Q: What does DFT (PBE) give for tungsten phosphide (space group P-6m2, #187)?
A: The lattice constant a is 3.246 Å, the lattice constant c is 3.212 Å, the density is 12.17 g/cm³, the mean distance to the nearest neighbour is 2.468 Å and the shortest distance from W to another atom is 2.468 Å.
Measurements on WP (MnP type, Pnma) find a density of 12.06 g/cm³ (direct density measurement).

Q: What does DFT (PBEsol) give for Ti2LaSbO6 (space group Cm, #8)?
A: The volume is 12.3 Å³/atom.

Q: What does DFT (PBEsol) give for MoWN2 (space group P-3m1, #164) (-0.5% uniaxial strain along [0001])?
A: The volume is 9.9 Å³/atom.

Task: estimate the PBE0@PBE result for SnAl2CaO6 (space group R32, #155) (at 15 GPa).
Answer: calculated band gap 3.63 eV

Q: What does DFT-LDA give for SnIn3Au2Pd2 (space group Amm2, #38) (-1.2% uniaxial strain along [001])?
A: The longest distance from In to its first shell of neighbours is 2.986 Å and the mean transverse strain is 0.492 %.

Q: What does DFT (PBEsol) give for a 2D sheet of MnCoBr4?
A: The magnetic moment is 1.30 μB/atom.

Q: What does GFN1-xTB (tight binding) give for B6N3AsP2 (space group Cm, #8) (+2% biaxial strain in the (001) plane)?
A: The volume is 9.3 Å³/atom.

Task: estimate the WC result for RhZr (space group Pm-3m, #221).
Answer: density of states within about 0.2 eV of the Fermi level 0.928 states/eV per atom and mean Fermi velocity 5.553 10⁵ m/s

Task: estimate the PBE+D3(BJ) result for Sn2NF4Br (space group Pmmm, #47).
Answer: density of states within about 0.2 eV of the Fermi level 0.737 states/eV per atom

Q: What does HSE06@PBE give for SnSiO4 (space group P21) (at 4.5 GPa)?
A: The calculated band gap is 4.10 eV.

Q: What does DFT (PBE) give for B2 MoW (space group Pm-3m, #221) (-0.75% biaxial strain in the (001) plane) (remark: without LO-TO splitting)?
A: The highest zone-center phonon is 187 cm-1.

Task: estimate the DFT-LDA result for BaBrI (space group P3m1).
Answer: shear modulus (Hill average) 5.72 GPa, Young's modulus (Hill average) 15.41 GPa, elastic constant C11 36.42 GPa, elastic constant C12 15.60 GPa and elastic constant C13 14.56 GPa

Task: estimate the WC result for γ-TiCu (space group P4/nmm).
Answer: density of states within about 0.2 eV of the Fermi level 0.622 states/eV per atom and mean Fermi velocity 3.815 10⁵ m/s

Task: estimate the DFT (PBEsol) result for PtMo (space group P-6m2, #187) (on the lattice of MoRu).
Answer: mean distance to the nearest neighbour 2.709 Å and mean distance from the Pt site to its 12 nearest neighbours 2.723 Å

Q: What does DFT (PBE) give for Ge3As4 (space group Fd-3m, #227)?
A: The bulk modulus is 60 GPa.

Task: estimate the vdW-DF-cx result for SnSi3C4 (space group P3m1, #156).
Answer: calculated smallest direct gap 2.543 eV

Task: estimate the DFT (PBE) result for NbSi3CGe3 (space group R3m, #160).
Answer: density of states within about 0.2 eV of the Fermi level 0.496 states/eV per atom

Q: What does GW (G₀W₀@PBE) give for HfSSe (space group P-3m1, #164)?
A: The calculated band gap is 0.83 eV.

Task: estimate the PET-OMat-S (machine-learned potential) result for MoSnTe4 (space group P2/m, #10) (remark: doubtful: it includes the strain energy of another functional's geometry).
Answer: formation energy -0.09 eV/atom

Task: estimate the PET-OMAD-S (machine-learned potential) result for KNaSbNbO6 (space group F-43m, #216) (+1.5% biaxial strain in the (110) plane).
Answer: energy relative to the unstrained cell 5.688 meV/atom and mean in-plane stress, positive in tension 4.760 GPa

Q: What does MACE-MPA-0 (machine-learned potential) give for PbCNi3 (space group Pm-3m, #221)?
A: The longitudinal speed of sound in a polycrystal is 4.426 km/s, the transverse speed of sound in a polycrystal is 1.971 km/s and the elastic Debye temperature is 286.9 K.

Task: estimate the DFT (PBE) result for SrCoCO2 (space group P4/mmm).
Answer: formation energy -0.65 eV/atom

Q: What does PET-OMat-S (machine-learned potential) give for PbMoCSn (space group P3m1, #156) (remark: without LO-TO splitting)?
A: The highest zone-center phonon is 762 cm-1.

Q: What does r2SCAN+rVV10 give for Mo2W2S7Te (space group P3m1, #156) (+1.5% biaxial strain in the (0001) plane) (remark: doubtful: the gap is so narrow that the bands may be crossed or inverted)?
A: The calculated smallest direct gap is 0.967 eV.